Simulation summary

1. HfO₂ in the orthorhombic Pbcn structure with 6.25% La and 6.25% Nb substitution on the cation sublattice, clamped to the polar phase's (001) plane at 0% biaxial strain, in its own lowest orientation, one quasi-random Hf28La2Nb2O64 cell: r²SCAN+rVV10 effective number of nearest neighbors of La 6.3, mean bond distance of La to its bonded neighbours 2.380 Å, effective number of nearest neighbors of Hf 5.8, mean bond distance of Hf to its bonded neighbours 2.094 Å, effective number of nearest neighbors of Nb 5.4, mean bond distance of Nb to its bonded neighbours 1.988 Å
2. LaF₃(0001) surface, ligand transfer F* + HBr → Br* + HF, which hands Br to a top La atom (originally bonded to 9 F), 1.33 nm² cell: RPBE//r²SCAN+rVV10 (remark: r2SCAN+rVV10 missed its lab check on barriers; a lower path may exist) ΔE‡ relative to the adsorbed state 0.18 eV, TS energy relative to separated reactants 0.19 eV, activation energy of the reverse reaction, measured from the adsorbed products 0.34 eV
3. transition state of the gas-phase protolysis Ru(CH3)Cp(CO)2 + CH3OH → Ru(CH3O)(CH3)(CO)2 + CpH, singlet path: ωB97X-D3(BJ) breaking ruthenium–carbon bond distance 2.42 Å, Ru-C Mayer bond order (breaking bond) 0.71, breaking hydrogen–oxygen bond distance 1.38 Å, H-O Mayer bond order (breaking bond) 0.25, d(Ru–O) of the forming bond 2.05 Å, MBO of the forming Ru–O bond 0.45
4. monoclinic HfO₂, Ca substitutional on Hf paired with a Sn substitutional on Hf, charge -1, spin 1/2, about C1 symmetry, nucleus: Hf with 7 O at 2.04 to 2.21 Å, 3.14 Å from the atom with the most spin: r²SCAN on HSE06 geometries (remark: this charge is never the stable one) atomic spin population (Voronoi partitioning) -0.005 electrons
5. non-crystalline Al₂O₃ layer over a non-crystalline InGaZnO₄ underlayer, O atom (bonded to 1 Ga at 1.80 Å, 1 In at 2.07 Å and 1 Zn at 2.16 Å; 4.2 Å from the defect's centre; 5.0 Å into the amorphous InGaZnO4 from the interface) at C on O's site with added H (charge +7; 2.8 Å into the amorphous InGaZnO4 from the interface) in a stack: r²SCAN ΔSCF on HSE06 geometries (remark: atoms' shifts narrowly missed their lab check; one small model of the interface; includes a wider rearrangement of the stack; an unsure alignment; atoms move off their sites) ΔEB(O 1s) referenced to the average line position inside the a-InGaZnO₄ layer without the defect 0.66 eV
6. rutile TiO₂ in P4₂/mnm, Tc substitutional on Ti, charge -1, spin 1, about D2h symmetry, nucleus: Ti with 6 O at 1.93 to 1.99 Å, 3.58 Å from the atom with the most spin, mean of 4 alike: DFT-HSE06 (remark: hardly checked against measurements for such a metal; the orbital term is left out, and may be large) ⁴⁷Ti anisotropic hyperfine coupling b (A∥ = a + 2b) -0.26 MHz
7. second transition state of the HCl wet etch step cutting the Hf-N bond of HfF₃-NH₂, a cluster standing in for the oxidised surface of hafnium nitride, 3 further explicit waters, etchant at 1 mol/L, its parts already together, a path on which the metal first binds the new group; at this point: Hf-N breaks and H transfer: ωB97M-V/SMD//B3LYP-D4 Wiberg bond index of the Hf–N bond to the leaving group 0.12, partial charge on the central Hf from IAO population analysis 1.76 e, IAO atomic charge on the departing N atom -0.85 e
8. adsorbate-free Si₀.₅Ge₀.₅(100)-p(2×2) (buckled dimers), etch step (*Ge)2(*SiF)GeF → (*Ge)2GeF2 + *Si (F moving from its neighbour; once the site has reacted with 1 F2), 1.22 nm² cell: r²SCAN+rVV10 (remark: not checked against measurements; one random arrangement of the alloy) reaction energy 2.39 eV, reaction energy (to the product, at the best site found) 2.33 eV